First-principles data

Formula	Symmetry	System	Functional	Remark	Result
WRb₂ClI₅	I4mm, tetragonal	-	PET-MAD-S 1.6 (machine-learned potential)	-	volume 39 Å³ per atom
SrLaRh2N2	P-4m2	-	DFT-HSE06	-	density of states within about 0.4 eV of the Fermi level 0.299 states/eV per atom
Ba₂GeAs₂	P2₁/c, monoclinic	Si_As (site 2 of 2), 1 in every 16 substituted	DFT-r2SCAN	-	substitution energy 2.2 eV
CuBaSi	P2₁3, cubic	neutral Cu_Si, supercell size: 24 atoms, reference: pure elements	rev-vdW-DF2	doubtful: it includes the strain energy of another functional's geometry	defect formation energy 0.6 eV
AuMn₂C	R3̄m, rhombohedral	-	PET-OMat-S (machine-learned potential)	-	elastic constant C44 55.23 GPa; Poisson's ratio (Hill average) 0.333
MnTl₂Cl₂Br₄	I4/mmm, tetragonal	(101) surface, 11.4 Å thick layer	DFT-PBEsol	-	electron affinity 5.7 eV
AgMgSr	Pnma, orthorhombic	-	PET-MAD-S 1.6 (machine-learned potential)	-	bulk modulus 35 GPa
Ca3Pd2Au7	C2/m	(100) surface, 9.0 Å film	DFT-HSE06	-	work function 3.8 eV
cubic antiperovskite Na₃SeH	-	-	rVV10	-	shear modulus (Hill average) 21.43 GPa; Young's modulus (Hill average) 51.47 GPa; elastic constant C11 58.53 GPa; elastic constant C12 13.71 GPa; elastic constant C44 20.80 GPa; Poisson's ratio (Hill average) 0.201
IrTi	-	(010)-oriented film, film thickness ca. 8 Å, Miller indices {110} in the underlying tetragonal lattice, Pt substitution at the outermost Ir positions	rev-vdW-DF2	-	work function 4.5 eV
AlRbO₂	I4̄2d, tetragonal	-	DFT-r2SCAN	-	energy of formation -2.8 eV per atom
SnGaTi₄	P6̄m2, hexagonal	-	DFT (LDA)	-	density of states within about 0.4 eV of the Fermi level 1.046 states/eV per atom
Mo₃Ti	Cmmm, orthorhombic	-	DFT-HSE06	-	calculated band gap 0.0 eV
ZnIrMg₄	I4/m, tetragonal	Ag_Ir, 1 in every 10 substituted	DFT-PBEsol	-	density of states within about 0.4 eV of the Fermi level 0.420 states/eV per atom
Al₃Ga₅As₂Sb₆	Pm, monoclinic	-	DFT-r2SCAN	-	lattice constant a 7.353 Å; lattice constant b 4.260 Å; lattice constant c 14.02 Å
PtPdLa₂Mg₄	Amm2, orthorhombic	-	SevenNet-l3i5 (machine-learned potential)	-	energy of formation -0.6 eV per atom
CuBC4N4	P-43m	Ga substituting for N, 1 in 16	DFT-r2SCAN	-	substitution energy 4.2 eV
PdRhSc₂	P4/mmm, tetragonal	Ni_Pd, 1 in every 8 substituted	DFT-HSE06	-	substitution energy 1.2 eV
monoclinic AlNbO4	C2/m	Mn substituting for Al, 1 in 6	DFT-r2SCAN	-	calculated gap between filled and empty levels 1.352 eV
Nb₄TaSe₂S₂	C2/m, monoclinic	P_S, 1 in every 6 substituted	WC	-	density of states within about 0.4 eV of the Fermi level 0.517 states/eV per atom
Pt₄MoW	-	(110)-oriented film, thickness ≈ 8 Å, Fe substituted for the outermost Mo	DFT-HSE06	-	spin polarisation near the Fermi level 6.29 %; largest spin moment on one atom 3.578 μB
BiSn₄Te₅	I4/m, tetragonal	(110) surface, 7.0 Å thick layer	DFT-HSE06	doubtful: it includes the strain energy of another functional's geometry	surface energy 0.2 J/m²
PbHgO₃	R3̄, rhombohedral	(112̄0) surface, 8.7 Å thick layer	SCAN	-	calculated smallest direct gap 0.397 eV
InNiRuZr	F4̄3m, cubic	Hf_Zr, 1 in every 8 substituted	MACE-MPA-0 (machine-learned potential)	-	substitution energy -0.2 eV